Calculated properties

With r²SCAN+rVV10, we obtain for C<sub>14</sub>H<sub>14</sub>B<sub>2</sub>CuN<sub>2</sub>O<sub>8</sub>S<sub>4</sub> [No. 2] a 2p orbital population per N atom (occupied states) of 2.9, a barycentre of the filled part of the N 2p band referenced to the valence band edge E<sub>v</sub> of -7.58 eV, a 1s orbital population per H atom (occupied states) of 0.5, a barycentre of the filled part of the H 1s band referenced to the valence band edge E<sub>v</sub> of -7.79 eV, a 3d orbital population per Cu atom (occupied states) of 9.5 and a barycentre of the filled part of the Cu 3d band referenced to the valence band edge E<sub>v</sub> of -2.95 eV.